Calculated properties

1. Au1 Zr8(001) (I4/mmm, #139), t<sub>film</sub> = 4.2 Å: HSEsol (remark: doubtful: it includes the strain energy of another functional's geometry) surface energy σ 1.53 J/m2